Simulation summary

WLuBa₂O₆ (#225), yttrium substituting for lutetium (Y(Lu)), 1 in 4 by MS-B86bl (remark: doubtful: it includes the strain energy of another functional's geometry) => substitution energy E_sub -0.2 eV
AlWO₄ (#65), lanthanum substituting for tungsten (La(W)), 1 in 4 by HSE06 => substitution energy E_sub -2.6 eV
Sb₄Te₃ (#12), lead substituting for antimony (Pb(Sb)) (site 4 of 4), 1 in 24 by LDA => substitution energy E_sub -0.4 eV
Y6AsSe5 (C2/m), Cl substituting for Se (site 2 of 3), 1 in 15 by r2SCAN => substitution energy E_sub 1.4 eV
zinc-blende AlSb, Bi at the Al position, 1 in 27 by HSE06 (remark: doubtful) => substitution energy E_sub 1.8 eV
Ti2Rh4Ni2B (I4/mmm), Hf substituting for Ti, 1 in 8 by PBEsol => substitution energy E_sub -0.6 eV
manganese ditelluride (MnTe₂) (#164), vanadium substituting for manganese, 1 in 9 by MACE-MPA-0 (machine-learned potential) (remark: doubtful: it includes the strain energy of another functional's geometry) => substitution energy E_sub -0.1 eV
zinc-blende mercury selenide, tin substituting for mercury (Sn(Hg)), 1 in 16 by HSE06 => substitution energy E_sub 0.5 eV
Ga₄CuPt₃Y₂ (#21), lutetium substituting for yttrium (Lu(Y)), 1 in 6 by r2SCAN => substitution energy E_sub 0.4 eV
RhSi₃As₂ (#1), iron substituting for rhodium (Fe(Rh)) (site 2 of 2), 1 in 6 by HSE06 => substitution energy E_sub 2.7 eV
Ga2AlP3 (Pm), Sn substituting for Al (site 1 of 2), 1 in 4 by PET-OMAD-S (machine-learned potential) => substitution energy E_sub 1.2 eV
PtNbSi (#62), iron substituting for platinum (Fe(Pt)), 1 in 8 by r2SCAN => substitution energy E_sub 0.9 eV
Mg3Pt3Zn2 (P63/mcm), Ga substituting for Zn, 1 in 8 by PBEsol (remark: doubtful) => substitution energy E_sub -0.2 eV
Ti₅Si₄ (#92), gallium substituting for silicon (Ga(Si)) (site 2 of 2), 1 in 16 by HSE06 => substitution energy E_sub 0.9 eV
Zn₃MgCa₂ (#194), copper substituting for magnesium (Cu(Mg)), 1 in 6 by SG4 (remark: doubtful: it includes the strain energy of another functional's geometry) => substitution energy E_sub 0.1 eV
VCo2NiSi5 (P3m1), Ge substituting for Si (site 1 of 5), 1 in 20 by r2SCAN => substitution energy E_sub 0.7 eV
Ga2Al3As2Sb3 (R3m), Sn substituting for Al (next to 3 As and 1 Sb), 1 in 12 by r2SCAN => substitution energy E_sub 1.3 eV
L12 Rh₃Ta, ruthenium substituting for tantalum (Ru(Ta)), 1 in 8 by MACE-MPA-0 (machine-learned potential) => substitution energy E_sub 3.1 eV
CuPN₂ (#122), tin substituting for copper (Sn(Cu)), 1 in 8 by r2SCAN => substitution energy E_sub 5.1 eV
Al₁₂V (#204), gallium substituting for aluminum (Ga(Al)), 1 in 24 by r2SCAN => substitution energy E_sub 0.0 eV
Ba₂GeBi₂ (#12), rubidium substituting for barium (Rb(Ba)) (10-fold site), 1 in 12 by WC (remark: doubtful: it includes the strain energy of another functional's geometry) => substitution energy E_sub 1.6 eV
Mg₂NaRbP₂ (#99), cesium substituting for rubidium (Cs(Rb)), 1 in 8 by PBEsol => substitution energy E_sub 0.0 eV
Al₅InN₃P₃ (#156), oxygen substituting for nitrogen (O(N)) (site 1 of 3), 1 in 12 by PBEsol => substitution energy E_sub -1.7 eV
Sc₂Sr₂BaO₆ (#139), calcium substituting for strontium (Ca(Sr)), 1 in 6 by PET-OMat-S+D3(BJ) (machine-learned potential) => substitution energy E_sub 0.2 eV